Simulation summary

GaNb [Cmcm, no. 63]
functional: r²SCAN
d_max from Nb to its first coordination shell: 3.190 Å

Ba2Ga2NbO10Ta [P-1, no. 2], (001) biaxial strain, ε = +2.4%
functional: r²SCAN
d_max from Nb to its first coordination shell: 2.025 Å
strain perpendicular to the (001) plane: -1.496 %

In2NbRh4Ta3 [Amm2, no. 38], (010) biaxial strain, ε = -0.8%
functional: r²SCAN
d_max from Nb to its first coordination shell: 3.331 Å
strain perpendicular to the (010) plane: 0.786 %

NbTa4W [C2/m, no. 12], (010) biaxial strain, ε = -0.8%
functional: r²SCAN
d_max from Nb to its first coordination shell: 2.829 Å
strain perpendicular to the (010) plane: 0.811 %

NbSiTa2 [Ama2, no. 40]
functional: r²SCAN
d_max from Nb to its first coordination shell: 3.149 Å

MoNbW8 [P-1, no. 2], (001) biaxial strain, ε = -3%
functional: r²SCAN
d_max from Nb to its first coordination shell: 2.796 Å
strain perpendicular to the (001) plane: 2.720 %

MoNb3Ru2 [Cmmm, no. 65], (001) biaxial strain, ε = +0.75%
functional: r²SCAN
d_max from Nb to its first coordination shell: 3.171 Å
strain perpendicular to the (001) plane: -0.653 %

CrNb6 [C2/m, no. 12], -0.5% [100] uniaxial strain
functional: r²SCAN
d_max from Nb to its first coordination shell: 3.384 Å
average strain perpendicular to the loading direction: 0.232 %

NbAuLi [Cmme]
functional: r²SCAN
d_max from Nb to its first coordination shell: 3.054 Å

CuNbO3 [C2/m], +1% biaxial strain in the (001) plane
functional: HSE06
d_max from Nb to its first coordination shell: 2.200 Å
strain perpendicular to the (001) plane: -0.407 %

Br4NbOTl [C2, no. 5], at 1 gigapascals
functional: r2SCAN+rVV10
d_max from Nb to its first coordination shell: 1.772 Å
volume change: -4.161 %

W2Nb [Cmcm], -1.2% biaxial strain in the (100) plane
functional: r²SCAN
d_max from Nb to its first coordination shell: 2.799 Å
strain perpendicular to the (100) plane: 0.928 %